Computed values

r2SCAN meta-GGA predicts that La2PTe (P4/mmm) has a mass density of 5.832 g/cm³, an average nearest-neighbour interatomic distance of 3.140 Å, an a-axis lattice constant of 4.448 Å, a c-axis lattice parameter of 6.281 Å and an average distance from the P site to its 6 nearest neighbors of 3.143 Å. r2SCAN meta-GGA predicts that intermetallic Ni3PdIn4 (Im-3m) has a mass density of 9.724 g/cm³, an average nearest-neighbour interatomic distance of 2.740 Å, an a-axis lattice constant of 6.328 Å, an avg. distance from Pd to its 8 NNs of 2.740 Å and an avg. distance from Ni to its 8 NNs of 2.740 Å. r2SCAN+rVV10 gives Hf2ZrSnSe6S2 (C2) a mass density of 6.100 g/cm³, an average nearest-neighbour interatomic distance of 2.611 Å, an a-axis lattice constant of 12.28 Å, a b-axis lattice constant of 7.531 Å, a c-axis lattice parameter of 8.927 Å and a β angle of the conventional unit cell of 133.2 degrees. r2SCAN meta-GGA gives Rb3WO3F3 (R3) a mass density of 4.756 g/cm³, an average nearest-neighbour interatomic distance of 2.181 Å, an a-axis lattice constant of 6.482 Å, a c-axis lattice parameter of 15.70 Å and an average distance from the Rb site to its 6 nearest neighbors of 2.870 Å. r2SCAN meta-GGA predicts that intermetallic ZnAu (R-3m) (1/1 SL) has a mass density of 13.67 g/cm³, an average nearest-neighbour interatomic distance of 2.741 Å, an a-axis lattice constant of 2.916 Å, a c-axis lattice parameter of 12.98 Å, an avg. distance from Au to its 12 NNs of 2.829 Å and an avg. distance from Zn to its 12 NNs of 2.829 Å. r2SCAN meta-GGA predicts that ZrNbSi2Sb2 (P4mm) has a mass density of 6.941 g/cm³, an average nearest-neighbour interatomic distance of 2.756 Å, an a-axis lattice constant of 3.696 Å, a c-axis lattice parameter of 8.473 Å and an average distance from the Si site to its 8 nearest neighbors of 2.685 Å. r2SCAN meta-GGA gives Al6WO12 (aluminum tungsten oxide) (R-3) a mass density of 5.194 g/cm³, an average nearest-neighbour interatomic distance of 1.865 Å, an a-axis lattice constant of 8.604 Å, a c-axis lattice parameter of 8.044 Å and an average distance from the Al site to its 6 nearest neighbors of 1.936 Å. r2SCAN meta-GGA gives ordered Zr0.5Ti1.5N2O (Amm2) a mass density of 3.576 g/cm³, an average nearest-neighbour interatomic distance of 1.900 Å, an a-axis lattice constant of 5.406 Å, a b-axis lattice constant of 5.410 Å, a c-axis lattice parameter of 10.25 Å and an avg. distance from Zr to its 5 NNs of 2.081 Å. r2SCAN meta-GGA predicts that CuScSe2 (P3m1) has a mass density of 4.478 g/cm³, an average nearest-neighbour interatomic distance of 2.506 Å, an a-axis lattice constant of 4.193 Å, a c-axis lattice parameter of 6.490 Å and an average distance from the Sc site to its 4 nearest neighbors of 2.545 Å. As measured, CuScSe2 (trigonal, P-3) has a density of 5.39 g/cm³ (X-ray). r2SCAN meta-GGA gives Hf2CGe (R3m) a mass density of 11.55 g/cm³, an average nearest-neighbour interatomic distance of 2.414 Å, an a-axis lattice constant of 3.273 Å, a c-axis lattice parameter of 20.54 Å and an average distance from the Ge site to its 13 nearest neighbors of 3.104 Å. r2SCAN meta-GGA gives Zr2WV3 (R-3m) a mass density of 8.466 g/cm³, an average nearest-neighbour interatomic distance of 2.716 Å, an a-axis lattice constant of 5.339 Å, a c-axis lattice parameter of 12.38 Å and an average distance from the V site to its 6 nearest neighbors of 2.638 Å. DFT (PBEsol) gives Sr3FeNb2O9 (strontium iron niobium oxide) (P-3m1) a mass density of 5.668 g/cm³, an average nearest-neighbour interatomic distance of 2.132 Å, an a-axis lattice constant of 5.632 Å, a c-axis lattice parameter of 6.917 Å and an average distance from the Sr site to its 12 nearest neighbors of 2.819 Å. r2SCAN+rVV10 gives NiAsS4 (C2/m) a mass density of 3.955 g/cm³, an average nearest-neighbour interatomic distance of 2.292 Å, an a-axis lattice constant of 11.61 Å, a b-axis lattice constant of 3.354 Å, a c-axis lattice parameter of 5.724 Å and a β angle of the conventional unit cell of 99.47 degrees. r2SCAN meta-GGA gives TaRuNiCu (Pmmm) a mass density of 12.74 g/cm³, an average nearest-neighbour interatomic distance of 2.580 Å, an a-axis lattice constant of 3.501 Å, a b-axis lattice constant of 3.790 Å, a c-axis lattice parameter of 3.972 Å and an average distance from the Ni site to its 12 nearest neighbors of 2.657 Å. DFT (PBEsol) predicts that Au2ZnIn2Se4S (Cm) has a mass density of 6.810 g/cm³, an average nearest-neighbour interatomic distance of 2.466 Å, an a-axis lattice constant of 21.40 Å, a b-axis lattice constant of 4.184 Å, a c-axis lattice parameter of 5.858 Å and a β angle of the conventional unit cell of 105.4 degrees. r2SCAN meta-GGA predicts that intermetallic ScNb2Mn3 (P4/mmm) has a mass density of 6.355 g/cm³, an average nearest-neighbour interatomic distance of 2.734 Å, an a-axis lattice constant of 3.279 Å, a c-axis lattice parameter of 9.616 Å and an average distance from the Sc site to its 8 nearest neighbors of 3.041 Å. r2SCAN meta-GGA gives CuCdAlTe3 (copper cadmium aluminum telluride) (Cm) a mass density of 5.438 g/cm³, an average nearest-neighbour interatomic distance of 2.626 Å, an a-axis lattice constant of 14.52 Å, a b-axis lattice constant of 4.366 Å, a c-axis lattice parameter of 6.241 Å and a β angle of the conventional unit cell of 115.3 degrees. r2SCAN meta-GGA predicts that ordered PdGe0.5Si0.5 (Pmc21) has a mass density of 8.422 g/cm³, an average nearest-neighbour interatomic distance of 2.456 Å, an a-axis lattice constant of 3.532 Å, a b-axis lattice constant of 6.201 Å, a c-axis lattice parameter of 5.646 Å and an average distance from the Pd site to its 10 nearest neighbors of 2.702 Å. r2SCAN meta-GGA gives BaSnS3 (barium tin sulfide) (C2/m) a mass density of 4.453 g/cm³, an average nearest-neighbour interatomic distance of 2.643 Å, an a-axis lattice constant of 11.84 Å, a b-axis lattice constant of 6.956 Å, a c-axis lattice parameter of 6.509 Å and a β angle of the conventional unit cell of 101.4 degrees. In experiments on BaSnS3 (monoclinic), the density is 4.14 g/cm³ (experimental). r2SCAN+D3(BJ) predicts that Cd2SCl2 (P-3m1) has a mass density of 4.780 g/cm³, an average nearest-neighbour interatomic distance of 2.659 Å, an a-axis lattice constant of 3.839 Å, a c-axis lattice parameter of 8.919 Å and an average distance from the Cd site to its 6 nearest neighbors of 2.680 Å. r2SCAN meta-GGA gives Y2InTaO7 (yttrium indium tantalum oxide) (Ama2) a mass density of 6.841 g/cm³, an average nearest-neighbour interatomic distance of 2.057 Å, an a-axis lattice constant of 7.498 Å, a b-axis lattice constant of 10.42 Å, a c-axis lattice parameter of 7.275 Å and an average distance from the Ta site to its 6 nearest neighbors of 1.972 Å. r2SCAN+rVV10 gives Hf2SnVSe8 (hafnium tin vanadium selenide) (P3m1) a mass density of 6.583 g/cm³, an average nearest-neighbour interatomic distance of 2.642 Å, an a-axis lattice constant of 3.718 Å, a c-axis lattice parameter of 24.40 Å and an average distance from the V site to its 6 nearest neighbors of 2.560 Å. r2SCAN meta-GGA predicts that ZnTl2Se4 (zinc thallium selenide) (I-4) has a mass density of 6.601 g/cm³, an average nearest-neighbour interatomic distance of 2.530 Å, an a-axis lattice constant of 5.791 Å, a c-axis lattice parameter of 11.85 Å and an average distance from the Tl site to its 4 nearest neighbors of 2.684 Å. r2SCAN+D3(BJ) predicts that BaGa2H6 (R3m) has a mass density of 3.263 g/cm³, an average nearest-neighbour interatomic distance of 1.752 Å, an a-axis lattice constant of 5.233 Å, a c-axis lattice parameter of 18.21 Å and an average distance from the Ba site to its 18 nearest neighbors of 3.189 Å. DFT (PBEsol) predicts that intermetallic Mn5Ru (Cmmm) (remark: doubtful) has a mass density of 9.154 g/cm³, an average nearest-neighbour interatomic distance of 2.496 Å, an a-axis lattice constant of 3.591 Å, a b-axis lattice constant of 10.86 Å, a c-axis lattice parameter of 3.496 Å and an average distance from the Ru site to its 12 nearest neighbors of 2.532 Å. r2SCAN meta-GGA predicts that Cd2TiSe2S2 (Fmm2) has a mass density of 4.270 g/cm³, an average nearest-neighbour interatomic distance of 2.386 Å, an a-axis lattice constant of 8.304 Å, a b-axis lattice constant of 8.538 Å, a c-axis lattice parameter of 10.85 Å and an average distance from the Ti site to its 4 nearest neighbors of 2.335 Å. r2SCAN meta-GGA predicts that intermetallic ZrNbFe2 (P4/mmm) has a mass density of 7.918 g/cm³, an average nearest-neighbour interatomic distance of 2.690 Å, an a-axis lattice constant of 3.129 Å, a c-axis lattice parameter of 6.337 Å and an average distance from the Nb site to its 8 nearest neighbors of 2.657 Å. r2SCAN meta-GGA gives intermetallic SrCdSn (P63mc) a mass density of 6.028 g/cm³, an average nearest-neighbour interatomic distance of 3.077 Å, an a-axis lattice constant of 4.969 Å, a c-axis lattice parameter of 8.212 Å and an average distance from the Cd site to its 10 nearest neighbors of 3.351 Å. r2SCAN meta-GGA gives Ca3Fe2CuO6 (calcium iron copper oxide) (C2/m) a mass density of 4.514 g/cm³, an average nearest-neighbour interatomic distance of 2.055 Å, an a-axis lattice constant of 8.390 Å, a b-axis lattice constant of 5.488 Å, a c-axis lattice parameter of 6.362 Å and a β angle of the conventional unit cell of 100.6 degrees. r2SCAN meta-GGA predicts that intermetallic Ta3NiPt (Fmm2) has a mass density of 16.53 g/cm³, an average nearest-neighbour interatomic distance of 2.695 Å, an avg. distance from Ni to its 9 NNs of 2.701 Å and an avg. distance from Pt to its 9 NNs of 2.720 Å. HSE06 hybrid DFT predicts that GaNbF6 (Fm-3m) has a mass density of 2.436 g/cm³, an average nearest-neighbour interatomic distance of 1.992 Å, an a-axis lattice constant of 9.103 Å and an average distance from the Ga site to its 6 nearest neighbors of 2.654 Å. r2SCAN meta-GGA gives MgF2 (Pbcn) a mass density of 3.258 g/cm³, an average nearest-neighbour interatomic distance of 1.958 Å, an a-axis lattice constant of 4.564 Å, a b-axis lattice constant of 5.534 Å, a c-axis lattice parameter of 5.028 Å and a shortest interatomic distance involving Mg of 1.958 Å. Measurements on MgF2 (P42/mnm) find a density of 3.18 g/cm³ (Irtran 1).